Calculated properties

| Formula | Symmetry | Case | Functional | Remark | Formation energy [eV per atom] |
|---|---|---|---|---|---|
| KRb3Ag4Se4 | I4mm, #107 | - | HSE06 | - | -0.76 |
| Sn$_5$Ge$_4$Si$_3$ | P3m1 | - | HSE06 | doubtful: it includes the strain energy of another functional's geometry | 0.15 |
| niobium gallium carbide | R$\bar{3}$m | - | HSE06 | - | -0.59 |
| Zn$_6$S$_3$TeSe$_2$ | C2 | - | revTPSS | doubtful: it includes the strain energy of another functional's geometry | -0.61 |
| Al4LaY | F-43m | - | PBEsol | - | -0.51 |
| yttrium zirconium boride YZrB$_4$ | Immm | - | vdW-DF-cx | doubtful: it includes the strain energy of another functional's geometry | -0.86 |
| Li-Ti-Cu compound LiTiCu$_4$ | F$\bar{4}$3m | - | PET-OMAD-S (machine-learned potential) | - | -0.01 |
| Mo2Ru3 | I4/mmm | - | AM05 | doubtful: it includes the strain energy of another functional's geometry | 0.28 |
| Hf4InAl | P-6m2 | - | LAK | - | -0.17 |
| InGaAl3As5 | Imm2, #44 | - | r²SCAN | - | -0.54 |
| tantalum molybdenum nitride TaMo$_2$N$_3$ | R32 | - | optB88-vdW | - | -0.79 |
| ordered Rb$_{1.5}$K$_{0.5}$Po | P$\bar{4}$m2 | - | PBEsol | - | -0.86 |
| Ta-Mo compound Ta$_3$Mo$_5$ | Fmmm | - | r2SCAN+SOC | - | -0.12 |
| Zn$_7$Se$_5$Te$_2$ | R3m | - | PBEsol+D3(BJ) | doubtful: it includes the strain energy of another functional's geometry | -0.39 |
| Ba$_2$Zn$_2$SiPb | P$\bar{6}$m2 | - | LAK | doubtful: it includes the strain energy of another functional's geometry | -0.39 |
| Na$_5$PS | P4/mmm | - | PET-OMat-S (machine-learned potential) | - | -0.62 |
| Pb$_3$SeTe$_2$ | C2/c | - | LDA | doubtful: it includes the strain energy of another functional's geometry | -0.37 |
| hafnium niobium nitride HfNbN | Cmmm | - | PET-OMAD-S (machine-learned potential) | - | -1.20 |
| ordered In$_{0.4}$Sc$_{0.6}$N | C2/m | - | PBEsol | - | -1.13 |
| YZnAsO | P4/nmm | - | PBEsol | - | -1.87 |
| YCoH6 | R-3m | - | rVV10 | - | -0.37 |
| ordered AlP$_{0.6}$Sb$_{0.4}$ | R3m | - | r²SCAN | - | -0.47 |
| Cs$_6$OTe$_2$ | P$\bar{3}$m1 | - | r2SCAN+D3(BJ) | - | -1.27 |
| ordered CdSe$_{0.25}$Te$_{0.75}$ | P4/mmm | - | MS2 | doubtful: it includes the strain energy of another functional's geometry | -0.30 |
| RuAsTe | P2$_1$/c | - | r²SCAN | - | -0.48 |
| Ti-Fe-Ga compound Ti$_3$Fe$_2$Ga | P4/mmm | - | r²SCAN | - | -0.27 |
| Cu$_2$AuSbSe$_4$ | I$\bar{4}$2m | - | r²SCAN | - | -0.14 |
| YAgSeTe | R-3m | - | LDA | doubtful: it includes the strain energy of another functional's geometry | -1.02 |
| ordered Sr$_{0.5}$Ca$_{0.5}$Cl$_2$ | P4/nmm | 2/2 superlattice | LDA | doubtful: it includes the strain energy of another functional's geometry | -2.66 |
| lanthanum scandium fluoride LaScF$_6$ | Fm$\bar{3}$m | - | BEEF-vdW | - | -4.16 |
| Y2Hf2RuIr3 | I4mm | - | OFR2 | doubtful: it includes the strain energy of another functional's geometry | -0.85 |
| OsOI$_2$ | Immm | - | vdW-DF-cx | - | -0.79 |